compound & space group & method & remark & K/G & longitudinal acoustic velocity [km/s] & transverse acoustic velocity [km/s] & mean sound speed [km/s] & Debye temperature [K] & amorphous limit of the lattice thermal conductivity [W m-1 K-1] \\
\hline
Zr4AuGeC2 & P-6m2 & r²SCAN & metallic, and in good metals electrons carry most of the heat & 2.24 & 5.48 & 2.90 & 3.24 & 377 & 0.96 \\
Sr2Ir4Ge3Sb & #115 & r²SCAN & metallic, and in good metals electrons carry most of the heat & 2.77 & 4.26 & 2.10 & 2.36 & 261 & 0.65 \\
CsDyMo2O8 & #13 & r²SCAN & - & 2.52 & 3.39 & 1.73 & 1.93 & 228 & 0.60 \\
SiP & #166 & r2SCAN+rVV10 & - & 1.30 & 6.03 & 3.71 & 4.09 & 445 & 1.0 \\
C12H10Br4Hg2N4 & #2 & r2SCAN+rVV10 & - & 2.39 & 2.36 & 1.22 & 1.37 & 171 & 0.47 \\
La2Ni4GaAs3 & #115 & r²SCAN & metallic, and in good metals electrons carry most of the heat & 2.10 & 5.04 & 2.72 & 3.04 & 352 & 0.89 \\
Chevrel-phase YMo6S8 & - & r²SCAN & metallic, and in good metals electrons carry most of the heat & 2.05 & 5.30 & 2.88 & 3.21 & 364 & 0.89 \\
C6H10CuN8O6 & #2 & r2SCAN+rVV10 & - & 2.83 & 4.42 & 2.17 & 2.43 & 349 & 1.1 \\
BeAs2 & P21/c & r²SCAN & - & 1.35 & 5.57 & 3.40 & 3.75 & 417 & 0.96 \\
BaSr2Bi2 & P-3m1 & r2SCAN+rVV10 & - & 2.02 & 2.71 & 1.48 & 1.65 & 139 & 0.25 \\
MnHf(SO4)3 & #161 & r2SCAN+U & - & 2.89 & 5.38 & 2.62 & 2.94 & 354 & 0.96 \\
Sn(SCN)2 & #2 & r2SCAN+rVV10 & - & 1.91 & 3.09 & 1.71 & 1.91 & 211 & 0.50 \\